- In2Si1.3Ge0.7O7 (C2/m, no. 12), random mixed crystal: r2SCAN cell volume per atom 12.3 Å³ per atom
- KCu4AsS4 (P21), Cu on As's site: HSE06 (0/-1) defect level above the top of the valence band 0.53 eV, (0/-1) defect level below the bottom of the conduction band 1.72 eV, (-1/-2) defect level above the top of the valence band 1.45 eV, (-1/-2) defect level below the bottom of the conduction band 0.80 eV, (-2/-4) defect level above the top of the valence band 2.11 eV, (-2/-4) defect level below the bottom of the conduction band 0.14 eV
- Al3CuLa (I4mm, no. 107), (001) slab, La termination above Al and, on the other side, Cu termination above 2 Al: r2SCAN mean specific surface energy 1.46 J/m2, average isotropic surface stress (positive = tensile) 0.4 N/m
- VB2O4 (C2/c, no. 15), (100) slab, B termination above O, from the bulk band edges: r2SCAN+U electron affinity χ 1.08 eV
- CoBaO2 (P3_121, no. 152): r2SCAN+U formation energy -2.09 eV/atom
- InCo2Ti2 (Cmmm, no. 65), neutral Ti monovacancy (V_Ti), μ_Ti at the Ti-rich limit: r2SCAN (remark: ends as Co on Ti's site beside a vacancy of Co) formation enthalpy 2.93 eV
- zinc-blende boron nitride (F-43m, no. 216), V_B-mediated Y_B diffusion, q = -3: r2SCAN migration energy (Em) for three-dimensional transport 4.83 eV
- europium-intercalated graphite (EuC6): r2SCAN calculated E_gap 0.00 eV
- Si2CN4 (Aea2, no. 41), In-for-C substitution (In_C), chemical potentials set by the host's decomposition products: r2SCAN with HSE06 band edges (remark: further charges may be stable) defect formation energy at the valence band maximum (q = +3) 3.35 eV, defect formation energy at the valence band maximum (q = +2) 2.89 eV, defect formation energy at the valence band maximum (q = +1) 3.88 eV, defect formation energy at the valence band maximum (q = 0) 4.82 eV, defect formation energy at the valence band maximum (q = -1) 7.15 eV
- silver tetraiodozincate (Pmn2_1, no. 31), (010) slab, Ag2I2 termination above Zn: r2SCAN+rVV10 height of occupied surface states above the valence-band maximum (VBM) 0.13 eV, isotropic surface stress f (tensile positive) 0.0 N/m
- aluminum nitride, C-Ga pair (C_N–Ga_Al): r2SCAN lowest energy found at a separation of 3.08 Å relative to the nearest-neighbor pair (charge state -1) 0.28 eV, lowest energy found at a separation of 3.64 Å relative to the nearest-neighbor pair (charge state -1) 0.26 eV, lowest energy found at a separation of 4.37 Å relative to the nearest-neighbor pair (charge state -1) 0.28 eV
- barium hexafluorohafnate (Cmme, no. 67), self-trapped hole (STH): r2SCAN energy gain upon self-trapping 2.17 eV, level energy relative to the VBM (E − E_VBM) 5.19 eV, structural distortion energy ΔE_dist 3.02 eV
- Ca3Sr2Sb4 (P2_1/c, no. 14), (100) slab, Sb termination above Sr: r2SCAN+rVV10 Sb surface-atom displacement along the outward normal, referenced to the slab center -0.08 Å
- HfO2 (Pca21), Cd on Hf's site: DD-RSH-CAM (remark: further charges may be stable) (0/-2) defect level above the top of the valence band 1.79 eV, (0/-2) defect level below the bottom of the conduction band 5.39 eV
- In2Cu2SiS6 (Cc, no. 9): r2SCAN convex hull distance ΔE_hull 47 meV atom⁻¹, cohesive energy per atom 3.81 eV/atom, density ρ 4.19 g cm⁻³ [experiment: In2Cu2SiS6 (monoclinic): density = 4.2342 g/cm³ (X-ray density)]
- SnCd2GeP4 (I-4, no. 82), Sn monovacancy (V_Sn): r2SCAN with HSE06 band edges (remark: further charges may be stable) ZPL position for electron capture by a center of charge +2 1.00 eV, Franck–Condon shift for electron capture at charge +2 0.49 eV, average phonon energy for electron capture in charge state +2 18 meV, lower bound on the Huang–Rhys factor S for electron capture in charge state +2 27.9, classical CC-diagram barrier to nonradiative electron trapping by a defect of charge +2 0.13 eV, Eem (radiative e⁻ capture, initial charge +2) 0.50 eV